When TlCeSiS4 (space group P-1) is calculated with r²SCAN+rVV10, the convex hull distance ΔE_hull is 0.0 meV per atom, the cohesion energy is 4.77 eV/atom, the ρ is 4.75 g/cc and the ΔH_f (incl. SOC) is -1.343 eV/atom.
We ran r²SCAN on Sc5TeSe4 (space group Immm) and found that its imaginary part of the interband dielectric function at 3 eV is 2.2 and its imaginary part of the interband dielectric function at 5 eV is 8.7.
We ran r²SCAN on Rb2InGaF6 (space group R-3) and found that its volume is 17.8 A^3/atom.
We ran r²SCAN on MgTa2Ni9 (space group P4/mmm) and found that its electronic DOS at the Fermi energy is 0.12 per eV per atom.
When CuMgScSe3 (space group P21/m) is calculated with HSE, the calculated energy band gap is 1.37 eV.
When SeAt (space group P-1) is calculated with r²SCAN+rVV10 shifted to the HSE06 gap, the calculated absorption threshold measured from the band-gap energy is 0.18 eV, the threshold energy for direct absorption of 10 per micrometer is 1.52 eV, the optical absorption coefficient for vertical transitions at a wavelength of 589 nm is 24 per μm and the maximum theoretical PV efficiency for a 0.5-micrometer-thick absorber (direct absorption only) is 27.3 %.
When KSbSe2 (space group P-1) is calculated with r²SCAN+rVV10 shifted to the HSE06 gap, the calculated absorption threshold measured from the band-gap energy is 0.08 eV, the threshold energy for direct absorption of 10 per micrometer is 2.48 eV, the optical absorption coefficient for vertical transitions at a wavelength of 589 nm is 0.00 per μm and the maximum theoretical PV efficiency for a 0.5-micrometer-thick absorber (direct absorption only) is 18.5 %.
We ran r²SCAN on RhAuIn4 intermetallic (space group P4/mmm) and found that its stiffness coefficient c11 is 127 GPa, its stiffness coefficient c12 is 73.2 GPa, its stiffness coefficient c13 is 73.4 GPa, its stiffness coefficient c33 is 120 GPa, its stiffness coefficient c44 is 30.2 GPa and its stiffness coefficient c66 is 26.8 GPa.
We ran r²SCAN on RhAuGa4 intermetallic (space group Imma) and found that its plasma frequency ω_p is 6.22 eV, its Fermi velocity v_F (rms) is 8.58 ×10⁵ m/s, its ρ_0λ product is 11.4 ×10⁻¹⁶ Ω m², its smallest intraband plasma frequency is 5.81 eV, its largest intraband plasma frequency is 6.47 eV and its ρ_0λ along the best axis is 10.5 ×10⁻¹⁶ Ω m².
We ran r²SCAN on cerium neptunium sulfide (Ce4NpS10) (space group I4/m) and found that its 3p orbital population per S atom (occupied states) is 4.4 and its normalized first moment of the occupied S 3p projected density of states about the VBM is -1.83 eV.
When Na2MgGeO4 (space group Pc) is calculated with r²SCAN, the ratio of bulk to shear moduli (K/G) is 2.27, the longitudinal acoustic velocity is 6.06 km/s, the transverse sound velocity is 3.19 km/s, the mean acoustic wave velocity is 3.57 km/s, the Debye characteristic temperature is 448 K and the minimum lattice thermal conductivity is 1.2 W/mK.
When zinc manganese oxide (ZnMnO3) (space group Pnma) is calculated with r²SCAN+U, the conduction-band effective mass along b is 0.58 m_0, the electron effective mass along the c axis is 1.2 m_0 and the electron effective mass along a is 1.9 m_0.